Calculated properties

rhombohedral Pd2AuCu3Sn6 in R3 | r2SCAN (remark: doubtful) | mixing energy relative to AuCuSn2 and PdCuSn2 in the R3 structure: -12.06 meV/atom